First-principles data

r2SCAN+rVV10 on rescaled rev-vdW-DF2 geometries gives Ta in place of one N atom 2.4 Å below the N-terminated ε-TaN(10-11) surface (Ta relaxes off the site) (remark: the same calculation in rev-vdW-DF2 missed its lab check on pure metals; metastable, as a structure with a displaced host atom lies over 1 eV lower; reference state: metastable, as a structure with a displaced host atom lies over 1 eV lower) an impurity segregation energy, E(this site) − E(same site type 4.8 Å deep) of -2.16 eV.